DFT results

## zincblende AlP, In_Al center, charge state 0, 1×10²⁰ defects per cm³
r2SCAN + T-matrix and Boltzmann transport results
remark: this method missed its lab check
mean phonon-defect scattering rate from the mass change alone (1 THz): 0.44 ns⁻¹
mean phonon-defect scattering rate from the mass change alone (1.5 THz): 3.3 ns⁻¹
mean phonon-defect scattering rate from the mass change alone (2 THz): 22 ns⁻¹
mean phonon-defect scattering rate from the mass change alone (3 THz): 220 ns⁻¹
mean phonon-defect scattering rate from the mass change alone (4 THz): 74 ns⁻¹
mean phonon-defect scattering rate from the mass change alone (6 THz): 56 ns⁻¹

## amorphous indium zinc oxide with an atomic In:Zn ratio of 1:5, O atom (bonded to 2 In and 1 Zn; 3.70 Å from the defect) at interstitial H (charge +1; as a hydroxyl; nearest metals Zn at 2.4 Å, Zn at 2.4 Å, Zn at 2.6 Å, Zn at 2.7 Å and Zn at 2.7 Å)
HSE06 on r2SCAN geometries results
remark: such values missed their lab check; a learned potential made the glass
quadrupole coupling C_Q of ¹⁷O: -5.12 MHz

## gas-phase protolysis Ti(N(CH3)2)4 + NH3 → Ti(N(CH3)2)3(NH2) + HN(CH3)2
ωB97X-D3(BJ) results
reaction entropy at 298 K and 1 bar: 37.8 J/(mol K)
zero-point contribution to the reaction enthalpy: 3.3 kJ/mol

## Al3Sc (Pm-3m), randomly placed interstitial H atoms, 12.0 per 100 lattice sites, begun on the site that a learned potential chose
LDA on PBEsol geometries results
remark: the interstitials may not be on their most stable site
density of states at the Fermi level: 0.33 states/(eV atom)

## a Si vacancy near the interface of HfO2/SiO2 on Si0.75Ge0.25(001) strained to Si, 1.7 Å into the Si0.75Ge0.25 from interface 1, the upper (001) face of Si0.75Ge0.25 against SiO2, at a site bonded to 1 Ge + 3 Si
HSE results
remark: one site in one model
net spin moment (charge state +1): 1 μB
shortest distance across the vacancy, Si-Ge (charge state +1): 2.83 Å
largest Hirshfeld spin of one atom, on Si (charge state +1): 0.49 μB

## α-cristobalite SiO2(101) with 4.9 single silanols per nm², etch step (*O)3SiF + HF(g) + iPrOH(g) → (*O)2SiF2 + *OH + CH3(CH(CH3)(OH))(g) (HF breaking the Si-O back bond, with iPrOH as the proton's relay), 1.63 nm² cell
rev-vdW-DF2//r2SCAN+rVV10 results
remark: not checked against measurements; a better way to the gas may need less
desorption energy of the gaseous product: 0.70 eV

## acid hydrolysis of the Ga–O bond in the Ga2O3 cluster model Ga(OH)2(H2O)-OGa(OH)2(H2O) by aqueous H3O⁺, hydrolysis reaction, 3 additional explicit waters, etchant concentration 1 mol/L
r2SCAN-D4/SMD//B3LYP-D4 results
remark: this method missed its lab check; the metal has fewer neighbors than in many solids, so may react far more easily than its film; the metal may hold too few waters; ωB97M-V's barriers on metals are below measured ones; forms with a further bridge, which can be much lower, were left out
Gibbs energy barrier at 25 °C (largest rise from the reactants or any minimum reached first): 35.1 kJ/mol
log10 of the Eyring rate per bond in s⁻¹ (25 °C, 1 mol/L of etchant): 6.6

## wurtzite AlN alloyed with Zn and Zr at 16.7% and 16.7% of the cation sites, respectively, (0001) film, -1% biaxial strain, one Al32Zn8Zr8N48 SQS, single-domain
r2SCAN+rVV10 results
clamped-ion piezoelectric constant e33: -0.68 C/m²
internal-strain part of the piezoelectric constant e33: 2.50 C/m²
clamped-ion elastic constant C33: 424 GPa

## N dangling bond (backed by two Si) near the interface of Si3N4 on the polar faces of Al0.25Ga0.75N, 1.8 Å into the amorphous Si3N4 from interface 2, the N face, (000-1), of Al0.25Ga0.75N against Si3N4, total charge 0, reaction: among the atoms of N• + H2, a step that breaks N-H and N-H and forms N-Si, N-H and Si-H
r²SCAN results
remark: one path at one site in one model; a more direct path may be much lower; not checked against measurements
energy of the transition state relative to the neutral dangling bond alone and H2 in the gas: 0.11 eV

## amorphous In-Ga oxide (In:Ga = 1:1), O atom (bonded to 2 In and 2 Ga at 1.91 to 2.16 Å), defect-free, quenched sample 3
r²SCAN results
remark: such values missed their lab check; a learned potential made the glass
quadrupole coupling C_Q of ¹⁷O: 2.56 MHz
field-gradient asymmetry η: 0.32

## Mo(110) slab with a p(2×1) array of O adatoms in threefold-coordinated hollows (½ monolayer), N atom (bonded to 3 C, and to Mo of the surface) of intact adsorbed NMe3, surface coverage 0.89 nm⁻²
RPBE ΔSCF on r2SCAN+rVV10 geometries results
remark: its lab check passed, but had no case like this
core-level N 1s binding energy (from the Fermi level, calibrated to one measured line): 399.72 eV

## NiCl2(10-14), ligand transfer Cl* + Si(CH3)3(NMe2) → NMe2* + SiCl(CH3)3, which hands NMe2 to a top Ni atom (originally bonded to 5 Cl), 1.44 nm² supercell
rev-vdW-DF2//r2SCAN+rVV10 results
remark: r2SCAN+rVV10 missed its lab check on barriers; includes a rearrangement after desorption; its electronic state is in doubt
overall barrier (largest rise from any state to a later one, desorption included): 1.61 eV

## SiGe (F-43m) with 6.25% of the Ge atoms replaced by Sb (1.5×10²¹ cm⁻³), long-range-ordered alloy, regularly spaced neutral dopants, constrained to the pristine r2SCAN cell, no SO coupling
HSE06 on r2SCAN geometries results
remark: not checked against measurements; the sampled k-points may miss some valleys
Fermi level above the conduction band edge: 0.374 eV

## bare TiN(100) slab, reaction Ru(EtCp)(dmpd) → Ru(EtCp)* + dmpd* (Ru(EtCp)(dmpd) = (2,4-dimethylpentadienyl)(ethylcyclopentadienyl)ruthenium) at a full inhibitor layer of acetic acid (bound by AcOH → C2H3O2* + ½ H2; 5.6 per nm²), surface cell area 1.78 nm², p = 10 Pa
transition-state theory on r2SCAN+rVV10 results
remark: not checked against measurements; from a constrained structure, not a true saddle; its electronic state is in doubt; the final products' energy is unknown; with estimated vibrations
log10 of the net rate per site in s⁻¹, ignoring competing reactions (150 °C): -80.1
log10 of the net rate per site in s⁻¹, ignoring competing reactions (250 °C): -65.1
log10 of the net rate per site in s⁻¹, ignoring competing reactions (350 °C): -54.8

## 2H-WS2 (P63/mmc), C on S's site, 2H polytype, at the measured lattice, charge -2, atom: W with 1 C at 2.03 Å and 5 S at 2.41 to 2.43 Å, 2.0 Å from the defect
PBEsol ΔSCF on r2SCAN geometries results
remark: such values missed their lab check, which had only other elements
core-level W 4f binding-energy shift (relative to the perfect crystal): -1.13 eV

## Si2 adsorbed on the Al/Ni termination of NiAl(110)
rev-vdW-DF2 results
net Bader charge on the adsorbate: -0.50 e
work function change on adsorption (one adsorbate per 0.94 nm²): 0.15 eV
highest harmonic wavenumber of the adsorbate: 293 cm-1

## clean (10-10) surface of AlN, F atom (bonded to W, and to Al of the surface; one of 3 alike) of intact adsorbed WF6, surface coverage 1.08 nm⁻²
r2SCAN ΔSCF on r2SCAN+rVV10 geometries results
remark: its lab check passed, but had no case like this; partly dissociated, with a bond stretched by over 18%; at best metastable, as a reacted form is lower; less sure, as electrons probably drifted into a level that the hole pulls down
core-level F 1s binding energy (from the vacuum level of the adsorbate-free surface, calibrated to one measured line): 691.06 eV

## aluminum and tantalum co-doped HfO2, antipolar orthorhombic phase (Pbca), at 3.12% and 3.12% of cation sites, respectively, fully relaxed, single Hf30AlTaO64 SQS
r2SCAN+rVV10 results
volume per cation site: 32.60 Å³

## the asymmetric 44.4° grain boundary (1 -11 5)/(-1 -1 1) (Σ21) in bcc W
PBEsol with spin–orbit coupling + Landauer transport results
remark: the same calculation in r2SCAN missed its lab check; a form of nearly equal energy has another resistance
specific resistance: 1.41 fΩ m²
mean electron reflection probability (incident from the (1 -11 5) grain): 52.9 %
mean electron reflection probability (incident from the (-1 -1 1) grain): 52.7 %
Landauer conductance per area: 0.3739 ×10¹⁵ S/m²

## gas-phase reaction Ti(NMe2)3(OSiH3) → Ti(NMe2)3 + OSiH3
a collision-limit estimate on ωB97M-V//PBE0-D3(BJ) results
remark: not checked against measurements; unsure, as CCSD(T) disagrees
log10 of an upper bound on the high-pressure rate constant in s⁻¹ (200 °C): -37.3
log10 of an upper bound on the high-pressure rate constant in s⁻¹ (300 °C): -27.5
log10 of an upper bound on the high-pressure rate constant in s⁻¹ (400 °C): -20.6

## bare Ru(0001), Si atom (bonded to 3 Ru of the surface) of the adsorbed product of the step SiH2* → SiH* + H* (earlier: SiH4 dissociates at its bond to H, then the fragment gives H to the face), coverage 0.99 per nm²
r2SCAN+rVV10 results
remark: one H had left the Si atom beforehand, which the equation doesn't show; the product may have lower forms
bond length Si-Ru (to the surface): 2.33 Å
height above the adsorbate-free surface's top heavy atom: 1.7 Å

## Y5Ge3 (P63/mcm), r2SCAN structure
PBEsol + Boltzmann transport with a constant mean free path results
remark: the same calculation in r2SCAN missed its lab check
apparent carrier density from the size of the mean Hall coefficient at 295 K: 0.388 ×10²² cm⁻³
Hall mobility at 295 K per nm of mean free path: 3.84 cm²/(V s)

## otherwise hydrogen-terminated Si(110) surface, band of the bend of SiH bonded to three Si (6 modes per cell) at the reacting site after the step SiH2Cl2(g) → SiHCl2* + H* (at two bonded surface atoms (bare Si and bare Si)), 1.3 nm² surface cell
r2SCAN+rVV10 results
remark: not checked against measurements; this method's intensities are noisy on Si and Ge, and weak ones by twofold or more; the product may have lower forms
infrared intensity (per cell, field normal to the surface): 4.5 km/mol

## amorphous indium gallium oxide with an atomic In:Ga ratio of 3:1, O atom (neighbours Ga at 1.83 Å (which has 4 O), Ga at 1.87 Å (4 O), In at 2.27 Å (6 O); 2.13 Å from the defect) at an O vacancy (charge +2; the missing O was bonded to 1 In and 2 Ga; nearest metals Ga at 2.0 Å, Ga at 2.1 Å, In at 2.2 Å, Ga at 3.2 Å and In at 3.2 Å), broadened by 1 eV, energy scale aligned to the experimental peak of ZnO
r2SCAN with a full core hole results
remark: such values missed their lab check; a learned potential made the glass
onset of the O K-edge absorption (where the cross-section reaches 0.25 Mb): 532.07 eV
centroid of the O K-edge absorption (over 528 to 548 eV): 538.49 eV
peak energy of the O K-edge absorption (1st of 2 peaks): 534.7 eV
peak energy of the O K-edge absorption (2nd of 2 peaks): 539.8 eV

## Si dangling bond back-bonded to two N and one O near the Si2N2O/Si(001) interface, 3.4 Å into the amorphous Si2N2O from interface 2, total charge 0, reaction: Si-H + H′2 → Si-H′ + HH′
r2SCAN+rVV10 + transition-state theory with a kT/h prefactor results
remark: one path at one site in one model; not checked against measurements
log10 of the zero-point-corrected forward rate per second (at 125 °C): -16.7
log10 of the zero-point-corrected forward rate per second (at 400 °C): -4.4
log10 of the zero-point-corrected reverse rate per second (at 125 °C): -16.8
log10 of the zero-point-corrected reverse rate per second (at 400 °C): -4.4

## amorphous indium zinc oxide with an atomic In:Zn ratio of 1:1, In atom (neighbours O at 2.05, 2.09, 2.14, 2.18 and 2.32 Å; nearest metal Zn at 2.99 Å; 2.54 Å from the defect) at an O vacancy (charge +2; the missing O was bonded to 3 In and 1 Zn; nearest metals Zn at 2.1 Å, In at 2.2 Å, In at 2.5 Å, In at 2.7 Å and Zn at 3.4 Å)
r²SCAN results
remark: not checked against measurements; a learned potential made the glass; without the cell's charged background, about 0.2 eV higher per unit of positive charge; with the core hole its sign may differ
initial-state In 1s binding-energy shift (relative to its element's mean in the defect-free film): 0.36 eV
initial-state In 1s binding-energy shift (relative to the same atom without the defect): 0.47 eV

## amorphous multicomponent oxide with In, Ga and Zn cations in a mole ratio of 5:1:6, O atom (bonded to 1 In, 1 Ga and 2 Zn; 2.83 Å from the defect) at interstitial H (charge -1; as a hydroxyl; nearest metals Zn at 2.4 Å, Zn at 2.5 Å, Zn at 2.5 Å, Ga at 2.7 Å and In at 2.8 Å)
r²SCAN results
remark: not checked against measurements; a learned potential made the glass; it may ionize in a larger cell; metals trap two of the electrons, and in HSE06 such forms are almost never as stable as charge +1; includes a lasting rearrangement of the glass; without the cell's charged background, about 0.2 eV higher per unit of positive charge; with the core hole its sign may differ
initial-state O 1s binding-energy shift (relative to its element's mean in the defect-free film): 0.28 eV
initial-state O 1s binding-energy shift (relative to the same atom without the defect): 0.09 eV

## fluorinated β-phase Ga2O3(010) with 11.6 F per square nanometre, reaction Ga* + 3 F* + Zn(C2H5)2(g) → Ga vacancy + GaF2(C2H5)(g) + ZnF(C2H5)(g) at a top Ga atom (originally bonded to 3 F and 2 O), 1.37 nm² supercell
RPBE//r2SCAN+rVV10 results
remark: r2SCAN+rVV10 missed its lab check on which materials etch; the surface is metastable, as it has a lower form
overall reaction energy per atom removed: 1.48 eV

## gas-phase dissociative electron attachment e⁻ + TiCl3(StBu) → TiCl3 + StBu⁻
r2SCAN-D4//ωB97X-D3(BJ) results
remark: not checked against measurements
thermochemical threshold energy at 0 K: 1.03 eV

## wurtzite ZnO, O_i center, charge 0, atom: O with 1 O at 1.47 Å and 2 Zn at 1.94 Å, part of the defect
r²SCAN results
Bader charge of O (ground state): -0.72 e
change in the Bader charge of O (from the perfect crystal): 0.55 e

## process CFClI2(g) + e⁻ → CFClI(g) + I⁺(g) + 2e⁻
CCSD(T)//ωB97X-D3(BJ) results
thermochemical threshold energy at 0 K: 12.07 eV

## gas-phase dissociative electron attachment e⁻ + GeCl3(dmae) → GeCl2(dmae)⁻ (rearranged) + Cl, dmae: 2-dimethylaminoethoxo
PBE0-D3(BJ)//ωB97X-D3(BJ) results
remark: not checked against measurements
thermochemical threshold energy at 0 K: 0.57 eV